Simulation summary

| Crystal | Space group | Case | experiment | Functional | Remark | Result |
|---|---|---|---|---|---|---|
| diamond-structure Pb | Fd3̄m | - | Pb (fcc, Fm-3m): density 11.4 g/cm³ (298 K) | DFT-PBEsol | - | density 8.370 g/cm³; mean distance to the nearest neighbour 2.989 Å; lattice constant a 6.902 Å; mean distance from the Pb site to its 4 nearest neighbours 2.989 Å |
| Ba2SnTiO6 | Fm-3m | -2% uniaxial strain along [110] | - | DFT-PBEsol | - | density 6.743 g/cm³; mean distance to the nearest neighbour 2.147 Å; shortest distance from Sn to its first shell of neighbours 2.066 Å; longest distance from Sn to its first shell of neighbours 2.092 Å; mean transverse strain 0.494 % |
| ScAlO3 | Cm | - | ScAlO3 (perovskite, Pnma): density 4.28 g/cm³ | DFT-PBEsol | - | density 3.591 g/cm³; mean distance to the nearest neighbour 1.866 Å; lattice constant a 12.50 Å; lattice constant b 3.106 Å; lattice constant c 5.912 Å; β of the conventional cell 104.8 ° |
| orthorhombic Ag₃CuAu₂Sn₂ | Amm2 | - | - | DFT-PBEsol | - | density 11.98 g/cm³; mean distance to the nearest neighbour 2.838 Å; lattice constant a 4.720 Å; lattice constant b 5.840 Å; lattice constant c 10.24 Å; mean distance from the Au site to its 12 nearest neighbours 2.925 Å |
| hexagonal Pt₂Ge | P6₃/mmc | - | - | DFT-r2SCAN | - | density 16.33 g/cm³; mean distance to the nearest neighbour 2.565 Å; lattice constant a 4.179 Å; lattice constant c 6.223 Å; mean distance from the Pt site to its first shell of neighbours 2.854 Å |
| tetragonal Ti₂RhAl | P4/mmm | - | - | DFT-PBE | - | density 6.008 g/cm³; mean distance to the nearest neighbour 2.718 Å; lattice constant a 3.269 Å; lattice constant c 5.837 Å; mean distance from the Rh site to its 8 nearest neighbours 2.702 Å |
| Cr3Si-type Mo₃Al | - | -2.4% (001) biaxial strain | unstrained Mo3Al (Pm-3n): density 8.2 g/cm³ | DFT-r2SCAN | - | density 8.924 g/cm³; mean distance to the nearest neighbour 2.508 Å; shortest distance from Al to its first shell of neighbours 2.702 Å; longest distance from Al to its first shell of neighbours 2.784 Å; strain normal to the (001) plane 1.395 % |
| rock-salt NaCl | Fm-3m | - | density 2.16 g/cm³ (300 K), a = 5.64 Å (cubic) | DFT-r2SCAN | - | density 2.218 g/cm³; mean distance to the nearest neighbour 2.797 Å; lattice constant a 5.593 Å; mean distance from the Cl site to its 6 nearest neighbours 2.797 Å |
| trigonal Mo₄Cr₂CN | P3̄m1 | - | - | DFT-PBE | doubtful | density 8.455 g/cm³; mean distance to the nearest neighbour 2.248 Å; lattice constant a 2.969 Å; lattice constant c 13.22 Å; mean distance from the Mo site to its 3 nearest neighbours 2.104 Å |
| fluorite-type SrCl₂ | - | - | density 3.05 g/cm³ (cubic), a = 7 Å (cubic) | DFT-PBEsol | - | density 3.184 g/cm³; mean distance to the nearest neighbour 2.994 Å; lattice constant a 6.915 Å; mean distance from the Sr site to its 8 nearest neighbours 2.994 Å |
| tetragonal LaBiAl₂O₆ | P4/mmm | - | - | DFT-r2SCAN | - | density 7.711 g/cm³; mean distance to the nearest neighbour 2.038 Å; lattice constant a 3.772 Å; lattice constant c 7.535 Å; mean distance from the Bi site to its 12 nearest neighbours 2.664 Å |
| KTaO3 | Pm-3m | -0.8% biaxial strain in the (001) plane | unstrained KTaO3 (cubic perovskite, Pm-3m): density 7.012 g/cm³ | DFT-PBEsol | - | density 7.100 g/cm³; mean distance to the nearest neighbour 2.147 Å; shortest distance from O to its first shell of neighbours 1.979 Å; longest distance from O to its first shell of neighbours 2.001 Å; strain normal to the (001) plane 0.280 % |
| orthorhombic Na₂NiAs₂ | Cmcm | - | - | DFT-PBE | - | density 3.947 g/cm³; mean distance to the nearest neighbour 2.652 Å; lattice constant a 5.989 Å; lattice constant b 13.43 Å; lattice constant c 5.326 Å; mean distance from the Na site to its first shell of neighbours 3.359 Å |
| tetragonal RbScH₄ | I4̄m2 | - | - | DFT-PBEsol | - | density 2.376 g/cm³; mean distance to the nearest neighbour 2.058 Å; lattice constant a 7.893 Å; lattice constant c 3.017 Å; mean distance from the Sc site to its 4 nearest neighbours 1.941 Å |
| Tl4AsF | R-3m | - | - | DFT-PBEsol | - | density 9.899 g/cm³; mean distance to the nearest neighbour 2.692 Å; lattice constant a 5.369 Å; lattice constant c 18.37 Å; mean distance from the Tl site to its first shell of neighbours 3.094 Å |
| cubic NaBaSnBiO₆ | F4̄3m | - | - | DFT-PBEsol | - | density 6.797 g/cm³; mean distance to the nearest neighbour 2.232 Å; lattice constant a 8.295 Å; mean distance from the Sn site to its 6 nearest neighbours 2.052 Å |
| rhombohedral ScGaAl₂S₆ | R3 | - | - | DFT-PBE | - | density 3.178 g/cm³; mean distance to the nearest neighbour 2.422 Å; lattice constant a 6.231 Å; lattice constant c 16.83 Å; mean distance from the Sc site to its 6 nearest neighbours 2.560 Å |
| In4AlSb5 | Cm | - | - | DFT-PBE | - | density 5.179 g/cm³; mean distance to the nearest neighbour 2.802 Å; lattice constant a 15.35 Å; lattice constant b 4.632 Å; lattice constant c 11.34 Å; β of the conventional cell 119.5 ° |
| tetragonal La₂CuS₄ | I4/mmm | - | - | DFT-PBEsol | - | density 5.314 g/cm³; mean distance to the nearest neighbour 2.529 Å; lattice constant a 4.391 Å; lattice constant c 15.22 Å; mean distance from the La site to its 9 nearest neighbours 3.062 Å |
| orthorhombic Ge₂CO₆ | C222 | - | - | DFT-PBEsol | - | density 3.574 g/cm³; mean distance to the nearest neighbour 1.541 Å; lattice constant a 5.030 Å; lattice constant b 8.519 Å; lattice constant c 5.493 Å; mean distance from the C site to its 4 nearest neighbours 1.382 Å |
| rhombohedral InAlAsSb | R3m | - | - | DFT-PBE | - | density 4.709 g/cm³; mean distance to the nearest neighbour 2.585 Å; lattice constant a 4.395 Å; lattice constant c 21.41 Å; mean distance from the In site to its 4 nearest neighbours 2.734 Å |
| tetragonal SnGePb₆ | P4̄2m | - | - | DFT-PBE | - | density 7.382 g/cm³; mean distance to the nearest neighbour 2.905 Å; lattice constant a 6.822 Å; lattice constant c 6.934 Å; mean distance from the Pb site to its 4 nearest neighbours 2.993 Å |
| MgZn2O3 | P3m1 | - | - | DFT-PBEsol | - | density 4.739 g/cm³; mean distance to the nearest neighbour 1.972 Å; lattice constant a 3.236 Å; lattice constant c 15.70 Å; mean distance from the O site to its 4 nearest neighbours 1.975 Å |
| rhombohedral LiBe₂BO₃F₂ | R32 | - | - | DFT-PBEsol | - | density 2.414 g/cm³; mean distance to the nearest neighbour 1.569 Å; lattice constant a 4.405 Å; mean distance from the Li site to its 6 nearest neighbours 2.572 Å |
| trigonal AlLuO₃ | P3m1 | - | AlLuO3 (Pnma): density 8.4 g/cm³ (298 K, Ce-activated) | DFT-PBE | - | density 6.809 g/cm³; mean distance to the nearest neighbour 1.931 Å; lattice constant a 3.255 Å; lattice constant c 6.644 Å; mean distance from the Al site to its 7 nearest neighbours 2.451 Å |
| GePb3C6 | R3m | - | - | rev-vdW-DF2 | - | density 8.659 g/cm³; mean distance to the nearest neighbour 1.914 Å; lattice constant a 3.049 Å; lattice constant c 54.74 Å; mean distance from the Pb site to its first shell of neighbours 2.502 Å |
| rock-salt GeC | - | - | - | DFT-PBE | - | density 6.652 g/cm³; mean distance to the nearest neighbour 2.194 Å; lattice constant a 4.388 Å; shortest distance from Ge to another atom 2.194 Å |
| rhombohedral ScLuO₃ | R3c | - | - | DFT-r2SCAN | - | density 7.039 g/cm³; mean distance to the nearest neighbour 2.094 Å |
| Sn2S3Se | P21/m | - | - | PBE+D3(BJ) | - | density 4.923 g/cm³; mean distance to the nearest neighbour 2.604 Å; lattice constant a 6.414 Å; lattice constant b 3.708 Å; lattice constant c 11.70 Å; β of the conventional cell 90.05 ° |
| tetragonal InGaN₂ | P4/mmm | - | - | DFT-PBEsol | - | density 7.883 g/cm³; mean distance to the nearest neighbour 2.234 Å; lattice constant a 3.166 Å; lattice constant c 4.468 Å; mean distance from the Ga site to its 6 nearest neighbours 2.237 Å |
| orthorhombic InCl₂ | Pnna | - | InCl2 (phase not stated): density 3.655 g/cm³ (298 K) | DFT-PBEsol | - | density 3.360 g/cm³; mean distance to the nearest neighbour 2.511 Å; lattice constant a 7.561 Å; lattice constant b 9.862 Å; lattice constant c 9.846 Å; mean distance from the In site to its first shell of neighbours 2.961 Å |
| trigonal InGa₂PSb₂ | P3m1 | - | - | DFT-PBEsol | - | density 5.311 g/cm³; mean distance to the nearest neighbour 2.543 Å; lattice constant a 4.256 Å; lattice constant c 10.54 Å; mean distance from the Sb site to its 4 nearest neighbours 2.691 Å |